Compound	Symmetry	Case	Functional	Remark	Result
RuAl	Pm-3m, cubic	freestanding 0.45 nm (100) film, 3 atomic layers thick, Al-terminated top and bottom, current in the [011] direction at 300 K	RPBE on rescaled r2SCAN geometries	not checked against measurements	ballistic conductance per width (Fermi level shifted by -0.2 eV) 2.27 G₀/nm; ballistic conductance per width (Fermi level shifted by -0.1 eV) 2.85 G₀/nm; ballistic conductance per width (Fermi level shifted by +0.1 eV) 3.56 G₀/nm; ballistic conductance per width (Fermi level shifted by +0.2 eV) 3.97 G₀/nm
MoSi2	I4/mmm, tetragonal	freestanding 1.13 nm (110) film, 5-atomic-layer slab, ordered N adsorption on the top side at a coverage of 5.6 × 10¹⁴ atoms/cm², conduction along [1-1-1] at 300 K	PBEsol on rescaled r2SCAN geometries	not checked against measurements	ballistic conductance per width 4.24 G₀/nm; ballistic conductance per cross-sectional area 0.291 ×10¹⁵ S/m²; ratio to the bulk's ballistic conductance per area 1.87; ratio to the bulk's conductivity (at the same constant relaxation time) 0.979; ratio to the clean film's ballistic conductance (along the same crystal direction) 0.849
MoP	P-6m2, hexagonal	freestanding 0.56 nm (10-10) film, asymmetric slab of 4 atomic layers, P-terminated top surface, T = 300 K, transport along [1-210]	PBEsol + non-self-consistent spin-orbit coupling on rescaled r2SCAN geometries	not checked against measurements	ballistic conductance per width 3.89 G₀/nm; ballistic conductance per cross-sectional area 0.542 ×10¹⁵ S/m²; ratio to the bulk's ballistic conductance per area 0.864; ratio to the bulk's conductivity (at the same constant relaxation time) 0.545
TaAs	I41md, tetragonal	freestanding 1.8 nm (112) film, asymmetric slab of 16 atomic layers, Ta-terminated top surface, T = 300 K, transport along [11-1]	PBEsol on rescaled r2SCAN geometries	not checked against measurements; functionals differ widely on its moments	ballistic conductance per width (Fermi level shifted by -0.2 eV) 2.90 G₀/nm; ballistic conductance per width (Fermi level shifted by -0.1 eV) 4.06 G₀/nm; ballistic conductance per width (Fermi level shifted by +0.1 eV) 4.32 G₀/nm; ballistic conductance per width (Fermi level shifted by +0.2 eV) 3.02 G₀/nm